Simulation summary

compound, symmetry, theory, remark, ω_max(Γ) [cm^-1]
tetragonal Zr3FeRh2, "P4/mmm, No. 123", HSE03, doubtful; without LO-TO splitting, 223